DD-PBE0 on HSE06 geometries predicts that the complex formed by a Zn dopant on a Sn site and interstitial H in rutile SnO₂ (P4₂/mnm) (charge 0, spin 1/2, about C1 symmetry, nucleus: Sn with 6 O at 2.01 to 2.07 Å, 4.72 Å from the atom with the most spin) (remark: the isotropic part lacks core polarization) has an isotropic ¹¹⁹Sn hyperfine coupling constant A_iso of 13.1 MHz and an anisotropic ¹¹⁹Sn hyperfine coupling constant b (A∥ = a + 2b) of 0.32 MHz.